Computed values

crystal & symmetry & case & functional & remark & lowest zone-center optical phonon frequency (negative if imaginary) [cm^-1] \\
\hline
CS2 & Pnma & at 2 GPa & PBEsol+D3(BJ) & - & 36.25 \\
MnIr2Sn4 & R-3m & - & r2SCAN & not the ground state; doubtful: it relaxed to a cell whose proportions differ from the given one's by over 8% & 49.38 \\